Computed values

DFT (r2SCAN) run on TiSi(011) surface (space group Pnma, #62), FeB-type structure, axes b < c < a, 17.6 Å slab, relaxed in the 1×1 cell, cut between atomic planes 0.62 Å apart, with Si outermost on both sides, for the outermost Si atom (remark: r2SCAN probably overstates the clean faces' magnetism) finished: out-of-plane displacement Δz from the bulk site (positive outward) = -0.04 Å, in-plane shift Δr∥ from the bulk lattice site = 0.15 Å, QTAIM atomic charge = -0.94 e, nearest-neighbour Si-Si distance = 2.336 Å, local magnetic moment = 0.03 Bohr magnetons
DFT (r2SCAN) run on CeO2(110) surface (space group Fm-3m, #225), CaF2-type, Ce site 1.79 Å beneath the outermost atom of a 15.4 Å slab, each surface terminated by Ce and O, cut across a 1.92 Å interplanar gap, relaxed in a 1×1 surface unit cell (remark: may depend on the slab's thickness) finished: out-of-plane displacement Δz from the bulk site (positive outward) = 0.09 Å, in-plane shift Δr∥ from the bulk lattice site = 0.00 Å, QTAIM atomic charge = 2.39 e, shortest Ce-O interatomic distance = 2.293 Å
DFT (PBEsol) run on W (space group Im-3m, #229), kink in the [-111]-directed step bounding the (211) terrace, kinked (15 7 10) surface without reconstruction, kink separation 8.2 Å, terraces of width 11.7 Å, 7-coordinate tungsten atom counting bonds up to 3.28 Å finished: displacement Δz from the ideal bulk site along the outward normal of the vicinal surface = -0.24 Å, average bond length change relative to bulk = -4.0 %, εd − EF (occupied states only) = -2.13 eV
DFT (r2SCAN) run on BaTiO3(100) surface (space group P4mm, #99), tetragonal perovskite structure, 15.9 Å slab, relaxed in the 1×1 cell, cut between atomic planes 1.99 Å apart, with Ti and O outermost on one side and Ba and O on the other, on the side cut with Ti and O outermost, for the outermost O atom (remark: in r2SCAN the structure is unstable, or nearly so, even before it's strained; may depend on the slab's thickness) finished: out-of-plane displacement Δz from the bulk site (positive outward) = 0.02 Å